First-principles data

According to PBEsol, Al2Ti4O11 in P-1 has a direction-averaged hole mass mh (harmonic mean) of 4.134 m_0.

According to r2SCAN+D3(BJ), CuAsS2 in Pnma has a direction-averaged hole mass mh (harmonic mean) of 1.019 m_0.

At the r2SCAN+SOC level, FrLi3S2 in P-3m1 shows a direction-averaged hole mass mh (harmonic mean) of 2.915 m_0.

At the r²SCAN level, Sr2ZnPbS4 in P2/m shows a direction-averaged hole mass mh (harmonic mean) of 0.672 m_0.

At the r2SCAN+D3(BJ) level, LaAuS2 in Pnnm (remark: doubtful) shows a direction-averaged hole mass mh (harmonic mean) of 0.803 m_0.

According to HSE06+D3(BJ), In4SeS3 in Pm has a direction-averaged hole mass mh (harmonic mean) of 0.318 m_0, a G_Hill of 18.46 GPa, an aggregate Young's modulus Y (VRH) of 47.10 GPa, a largest normal-mode wavenumber at the simulation cell's Brillouin-zone center of 322.7 cm^-1, an alloy formation enthalpy from the R-3m parent compounds InS and InSe of 3.199 meV per atom and a ν (Hill average) of 0.276.

According to PBEsol, RbKPdH2 in I4mm has a direction-averaged hole mass mh (harmonic mean) of 1.402 m_0, a G_Hill of 9.26 GPa, an aggregate Young's modulus Y (VRH) of 23.69 GPa, a c11 of 31.81 GPa and a c12 of 14.87 GPa.

According to r²SCAN, Na2YLiI5Br in P1 (remark: doubtful) has a direction-averaged hole mass mh (harmonic mean) of 1.017 m_0.

According to r2SCAN+D3(BJ)-ATM, La6N2O2SeS3 in Cm (remark: doubtful) has a direction-averaged hole mass mh (harmonic mean) of 2.823 m_0.

At the r²SCAN level, RbTlBa2Cl6 in R3 shows a direction-averaged hole mass mh (harmonic mean) of 6.204 m_0, a G_Hill of 4.81 GPa, an aggregate Young's modulus Y (VRH) of 13.22 GPa, a c11 of 29.32 GPa and a c12 of 19.62 GPa.

According to PBEsol, Zn4TaPN6 in Cm has a direction-averaged hole mass mh (harmonic mean) of 1.054 m_0, a G_Hill of 72.57 GPa, an aggregate Young's modulus Y (VRH) of 190.5 GPa, a ν (Hill average) of 0.313 and a polycrystalline P-wave velocity of 6.269 km/s.

According to MS2, Pb2SnF8 in C2/m has a direction-averaged hole mass mh (harmonic mean) of 1.823 m_0.